Calculations on RbPS3(110) (Immm) (film thickness 5.4 Å) with LDA (remark: doubtful: it includes the strain energy of another functional's geometry) yield a γ_surf of 0.13 J/m².